With DFT (LDA), we obtain for boron-doped wurtzite Al0.75Sc0.25N (2.08% of cation sites) (zero stress, one Al35Sc12BN48 SQS supercell, coherent switching path through the planar layered-hexagonal structure) a ½ΔP on switching, c-axis component of 116.1 μC cm⁻². With r²SCAN+rVV10, we obtain for scandium-doped wurtzite GaN (50% of cation sites) (uniform switching path through layered-hexagonal, (0001) film, ε_biax = 0%, one quasirandom Ga24Sc24N48 cell) a ½ΔP on switching, c-axis component of 100.7 μC cm⁻², an average displacement of the anions with respect to the cations of 1.024 Å and an effective charge of an anion over its travel of -3.10 e. Calculations on wurtzite AlN ((0001) film at 0% biaxial strain, uniform polarization reversal through the layered hexagonal structure) with DFT (LDA) yield a ½ΔP on switching, c-axis component of 136.0 μC cm⁻². With DFT-r2SCAN, we obtain for wurtzite Al0.75Sc0.25N with Zn on 6.25% of the cation sites and compensating vacancies on 2.08% of the N sites (zero stress, one Al33Sc12Zn3N47 SQS supercell, coherent switching path through the planar layered-hexagonal structure) a ½ΔP on switching, c-axis component of 114.3 μC cm⁻². With DFT-PBEsol, we obtain for magnesium-doped wurtzite ZnO (66.7% of cation sites) (uniform switching path through layered-hexagonal, (0001) film, ε_biax = +2%, one quasirandom Mg32Zn16O48 cell) a ½ΔP on switching, c-axis component of 66.9 μC cm⁻². Calculations on wurtzite ZnO with Mg on 16.7% of the cation sites ((0001) film at +1% biaxial strain, one quasi-random Zn40Mg8O48 cell, uniform polarization reversal through the layered hexagonal structure) with DFT (LDA) yield a ½ΔP on switching, c-axis component of 82.1 μC cm⁻². With DFT-r2SCAN, we obtain for scandium-doped wurtzite GaN (16.7% of cation sites) (uniform switching path through layered-hexagonal, (0001) film, ε_biax = 0%, one quasirandom Ga40Sc8N48 cell) a ½ΔP on switching, c-axis component of 125.7 μC cm⁻². With DFT (LDA), we obtain for wurtzite Al0.75Sc0.25N with Ga on 16.7% of the cation sites (stress-free, one quasi-random Al28Sc12Ga8N48 cell, uniform polarization reversal through the layered hexagonal structure) a ½ΔP on switching, c-axis component of 119.9 μC cm⁻². Calculations on wurtzite GaN with Mg on 12.5% of the cation sites and compensating vacancies on 4.17% of the N sites (zero stress, one Ga42Mg6N46 SQS supercell, coherent switching path through the planar layered-hexagonal structure) with DFT-r2SCAN yield a ½ΔP on switching, c-axis component of 122.3 μC cm⁻². Calculations on yttrium-doped wurtzite Al0.75Sc0.25N (8.33% of cation sites) (uniform switching path through layered-hexagonal, (0001) film, ε_biax = -1%, one quasirandom Al32Sc12Y4N48 cell) with r²SCAN+rVV10 yield a ½ΔP on switching, c-axis component of 115.1 μC cm⁻², an average displacement of the anions with respect to the cations of 1.125 Å and an effective charge of an anion over its travel of -2.97 e. Calculations on boron-doped wurtzite Ga0.75Sc0.25N (2.08% of cation sites) (zero stress, one Ga35Sc12BN48 SQS supercell, coherent switching path through the planar layered-hexagonal structure) with DFT (LDA) yield a ½ΔP on switching, c-axis component of 123.6 μC cm⁻². Calculations on polar orthorhombic ZrO2 (space group Pca2₁) ((111) thin film, +2% biaxial misfit strain, collective polarization reversal with the roles of the polar and spacer layers interchanged) with DFT-PBEsol (remark: not checked against measurements) yield a ½ΔP on switching, c-axis component of 48.6 μC cm⁻².